{"compound": "Ca2AuGe2", "space_group": "C2/m", "method": "LDA", "D(E) averaged from about 0.4 eV below to about 0.4 eV above E_F [states/eV per atom]": 0.311}
{"compound": "tantalum diselenide (TaSe2)", "space_group": "R-3m, rhombohedral", "method": "HSE06+D3(BJ)", "D(E) averaged from about 0.4 eV below to about 0.4 eV above E_F [states/eV per atom]": 0.382}
{"compound": "FeCo3Ni3", "space_group": "P63/m", "system": "neutral Fe-on-Ni antisite, 28-atom cell", "method": "PBEsol", "D(E) averaged from about 0.4 eV below to about 0.4 eV above E_F [states/eV per atom]": 0.886, "spin polarization around the Fermi energy [%]": -43.29, "cell spin magnetic moment [μ_B]": 38.71, "maximum local spin moment [μ_B]": 2.630}
{"compound": "ZnAl", "space_group": "P4/nmm", "system": "neutral Zn vacancy, 32-atom cell", "method": "LDA", "remark": "doubtful", "D(E) averaged from about 0.4 eV below to about 0.4 eV above E_F [states/eV per atom]": 0.361}
{"compound": "Zn3CuSc3Si2", "space_group": "P31m, trigonal", "method": "HSE06", "D(E) averaged from about 0.4 eV below to about 0.4 eV above E_F [states/eV per atom]": 0.223}
{"compound": "RhTi2", "space_group": "I4/mmm, tetragonal", "system": "Sr substituting for Rh (Sr_Rh), substitution level 1/9", "method": "HISS", "D(E) averaged from about 0.4 eV below to about 0.4 eV above E_F [states/eV per atom]": 0.423}
{"compound": "TaHf4SSe9", "space_group": "P1, triclinic", "method": "HSE06+D3(BJ)", "D(E) averaged from about 0.4 eV below to about 0.4 eV above E_F [states/eV per atom]": 0.210}
{"compound": "Sn5Cu2AgAu4", "space_group": "P3m1, trigonal", "method": "PBEsol", "D(E) averaged from about 0.4 eV below to about 0.4 eV above E_F [states/eV per atom]": 0.378}
{"compound": "Zn10YCa", "space_group": "Pmmm, orthorhombic", "system": "Li substituting for Zn (Li_Zn) (site 2 of 5), substitution level 1/20", "method": "LDA", "D(E) averaged from about 0.4 eV below to about 0.4 eV above E_F [states/eV per atom]": 0.332}
{"compound": "YZn2Al2", "space_group": "I4/mmm", "method": "vdW-DF3-opt2", "D(E) averaged from about 0.4 eV below to about 0.4 eV above E_F [states/eV per atom]": 0.286}
{"compound": "Y8PSe4S3", "space_group": "R-3m", "method": "HSE12s", "D(E) averaged from about 0.4 eV below to about 0.4 eV above E_F [states/eV per atom]": 0.335}
{"compound": "Ga2In2N3As", "space_group": "P3m1, trigonal", "system": "Ge substituting for As (Ge_As), substitution level 1/4", "method": "r²SCAN", "D(E) averaged from about 0.4 eV below to about 0.4 eV above E_F [states/eV per atom]": 0.083}
{"compound": "Sn3In3Ag2", "space_group": "C222, orthorhombic", "method": "r²SCAN", "D(E) averaged from about 0.4 eV below to about 0.4 eV above E_F [states/eV per atom]": 0.364}
{"compound": "CrTaB4", "space_group": "P6/mmm, hexagonal", "system": "Co substituting for Cr (Co_Cr), substitution level 1/4", "method": "MS-B86bl", "D(E) averaged from about 0.4 eV below to about 0.4 eV above E_F [states/eV per atom]": 0.297, "spin polarization around the Fermi energy [%]": 9.43, "cell spin magnetic moment [μ_B]": 7.475, "maximum local spin moment [μ_B]": 2.184}
{"compound": "LaGeI", "space_group": "P-3m1, trigonal", "method": "rVV10", "D(E) averaged from about 0.4 eV below to about 0.4 eV above E_F [states/eV per atom]": 0.349}
{"compound": "Sc8C3O", "space_group": "R-3m, rhombohedral", "system": "Mo substituting for Sc (Mo_Sc) (next to 3 C), substitution level 1/16", "method": "OFR2", "D(E) averaged from about 0.4 eV below to about 0.4 eV above E_F [states/eV per atom]": 0.648}
{"compound": "GaPdSr", "space_group": "P-62m, hexagonal", "method": "r²SCAN+SOC", "D(E) averaged from about 0.4 eV below to about 0.4 eV above E_F [states/eV per atom]": 0.491}
{"compound": "BiIn2Sb", "space_group": "P4mm, tetragonal", "method": "rVV10", "D(E) averaged from about 0.4 eV below to about 0.4 eV above E_F [states/eV per atom]": 0.403}
{"compound": "MnZr10Sb5", "space_group": "C2, monoclinic", "system": "neutral Zr vacancy defect (Vac_Zr) (15-fold site), 32 atoms per supercell", "method": "HSE06", "D(E) averaged from about 0.4 eV below to about 0.4 eV above E_F [states/eV per atom]": 0.592, "spin polarization around the Fermi energy [%]": -0.70, "cell spin magnetic moment [μ_B]": 7.212, "maximum local spin moment [μ_B]": 4.224}
{"compound": "TiW2Si2C5", "space_group": "R3m, rhombohedral", "method": "vdW-DF3-opt1", "D(E) averaged from about 0.4 eV below to about 0.4 eV above E_F [states/eV per atom]": 0.408}
{"compound": "Cr4LaSe8", "space_group": "R-3m, rhombohedral", "system": "vanadium substituting for Cr (site 2 of 2), substitution level 1/8", "method": "r²SCAN", "D(E) averaged from about 0.4 eV below to about 0.4 eV above E_F [states/eV per atom]": 0.270, "spin polarization around the Fermi energy [%]": 73.71, "cell spin magnetic moment [μ_B]": 21.09, "maximum local spin moment [μ_B]": 3.075}
{"compound": "MoFr2Cl6", "space_group": "Fm-3m, cubic", "method": "r²SCAN", "D(E) averaged from about 0.4 eV below to about 0.4 eV above E_F [states/eV per atom]": 0.449, "spin polarization around the Fermi energy [%]": 100, "maximum local spin moment [μ_B]": 1.566}
{"compound": "FeCoAs4", "space_group": "P2/m", "method": "TM", "remark": "doubtful: the average over energy may be far from the value at the Fermi level itself, and can even change the other way", "D(E) averaged from about 0.4 eV below to about 0.4 eV above E_F [states/eV per atom]": 0.281}
{"compound": "AlV4MgC2", "space_group": "P-6m2, hexagonal", "system": "Pb substituting for Al (Pb_Al), substitution level 1/4", "method": "HSE06", "D(E) averaged from about 0.4 eV below to about 0.4 eV above E_F [states/eV per atom]": 0.433}